| compound | case | method | remark | s-orbital spin population in the atom's PAW sphere [electrons] | α minus β p-electron population in the atom's PAW sphere [electrons] | atomic d spin population ρd within the PAW radius [electrons] |
|---|---|---|---|---|---|---|
| a-InGaZnO4 model prepared by cooling at 270 K/ps | Ga atom (neighbours O at 1.79, 1.89 and 1.91 Å; nearest metal Zn at 2.69 Å; 1.82 Å from the defect) with the most spin in its sphere at an O vacancy holding one H (charge 0; as H on metal; the missing O was bonded to 1 In, 1 Ga and 2 Zn; nearest metals Ga at 1.8 Å, Zn at 1.9 Å, Zn at 2.2 Å, In at 2.4 Å and Zn at 3.4 Å) | r²SCAN | a learned potential made the glass; it may ionize in a larger cell; this form is never the stable one in HSE06 | 0.066 | 0.068 | 0.010 |
| In-Ga-Zn oxide (amorphous, 2:3:1 metal atomic ratio) | In atom (neighbours O at 2.12, 2.13 and 2.20 Å; H at 1.93 Å; nearest metal Ga at 2.85 Å; 1.93 Å from the defect) at an O vacancy holding one H (charge 0; as H on metal; the missing O was bonded to 2 In, 1 Ga and 1 Zn; nearest metals In at 2.0 Å, Zn at 2.2 Å, Ga at 2.4 Å, In at 2.9 Å and Ga at 3.5 Å) | HSE06 on r²SCAN geometries | a learned potential made the glass; it may ionize in a larger cell; this form is never the stable one in HSE06 | 0.030 | 0.055 | 0.016 |